crystal & system & method & remark & result \\
\hline
ethylcyclopentadiene dehydrogenation (EtCpH* → EtCp* + H*) on Mo(110) & EtCpH: 1-ethylcyclopentadiene & rev-vdW-DF2 & not checked against measurements & reaction energy relative to isolated adsorbed species, without coadsorbate interactions -0.69 eV \\
dehydrated a-SiO2 (1.4 free OH nm⁻², strained and exposed Si) & reaction GeH4 → GeH3* + H* (opening one of the surface's Si-O bonds), 1.45 nm² supercell & HSE06-D3(BJ)//r2SCAN+rVV10 & not checked against measurements; one patch of a glass that a learned potential made; the slab has a lower form & reaction energy with the products still adsorbed, referenced to the separated reactants -1.16 eV \\
Si3H8_ads + Cl_ads → SiH3SiH2SiH2_ads + HCl_ads over IrSi(011) with Si termination (cell axes b < a < c) & - & RPBE//rev-vdW-DF2 & not checked against measurements; an adsorbate has partly split & reaction energy relative to isolated adsorbed species, without coadsorbate interactions -0.50 eV \\
phosphosilicate glass (PSG) with P:Si = 1:8 (Si32P4O74 model) & reaction P-O + HCl → P-Cl + H-O of one molecule with one P-O bond, lowest obtained in a survey of bonds of the same type & rev-vdW-DF2 on r2SCAN+rVV10 geometries & the same calculation in r2SCAN+rVV10 missed its lab check on reaction energies; the glass is a bond-switching model & overall reaction energy from the free gas molecule and guest-free glass to the product (negative if downhill) -0.25 eV \\
clean Cu(111) surface & reaction HfCp(NMe2)3 → Hf(C5H5)(NMe2)2* + NMe2* (HfCp(NMe2)3 = (cyclopentadienyl)tris(dimethylamido)hafnium) at a full inhibitor layer of ethanol (bound by EtOH → C2H5O* + ½ H2; 4.7 per nm²), 1.48 nm² supercell & rev-vdW-DF2//r2SCAN+rVV10 & not checked against measurements; a surface atom is drawn up, over an unknown barrier; includes a rearrangement of the surface; the inhibitors move aside, over an unknown barrier & reaction energy with the products still adsorbed, referenced to the separated reactants 0.46 eV \\
bare Ru(0001) & etch step HBr(g) → Br (on 3 Ru) + H (on 3 Ru) (HBr breaking its H-Br bond), 1.01 nm² cell & r2SCAN+rVV10 & not checked against measurements & ΔE from the separated reactants to the product -2.89 eV \\
reaction H2* → 2 H* on Si-terminated CoSi2(111) precovered with 13.5 Si per nm² & surface cell area 1.12 nm² & RPBE//rev-vdW-DF2 & not checked against measurements & reaction energy relative to isolated adsorbed species, without coadsorbate interactions -0.66 eV \\
SiH2CH3* dissociation to CH3* and SiH2* on the silicon-terminated (021) surface of C49-phase TiSi2 (a < c < b setting) & - & RPBE//rev-vdW-DF2 & not checked against measurements & reaction energy relative to isolated adsorbed species, without coadsorbate interactions 0.20 eV \\
dissociation of adsorbed Co(CH2CCH2) into Co* and CH2CCH2* on Co(0001) & - & rev-vdW-DF2 & this method puts whole depositions too far uphill; the program warned about an electronic state & reaction energy relative to isolated adsorbed species, without coadsorbate interactions 0.24 eV \\
bond cleavage in Ta(NH3)Cl2* yielding Ta(NH2)Cl2* + H* on ε-TaN(10-11) terminated by N atoms & - & RPBE//rev-vdW-DF2 & this method puts whole depositions too far uphill & reaction energy relative to isolated adsorbed species, without coadsorbate interactions -1.19 eV \\
amorphous Al2O3 surface bearing 7.2 OH groups per nm² & reaction Hf(OtBu)4 → Hf(OtBu)3* + OtBu* (Hf(OtBu)4 = tetrakis(tert-butoxo)hafnium), 2.22 nm² supercell & r2SCAN+rVV10 & not checked against measurements; one patch of a glass that a learned potential made; other bonds change too; the slab has a lower form & reaction energy to the adsorbed products relative to the separated reactants (annealed surface) -2.06 eV \\
hydroxylated m-ZrO2(-111) with 4.5 × 10¹⁴ bridging OH/cm² & reaction MoCl5 → MoCl4* + Cl* at a full inhibitor layer of acetylacetone (enol) (bound by Hacac + OH* → C5H7O2* + H2O; 3.0 per nm²), 1.33 nm² supercell & optB88-vdW//r2SCAN+rVV10 & not checked against measurements & reaction energy with the products still adsorbed, referenced to the separated reactants 0.22 eV \\